orthorhombic TaWMo2As4 (Pmm2, no. 25) | r2SCAN | mean density of states in a window of roughly ±0.4 eV centred on EF: 0.482 states/eV per atom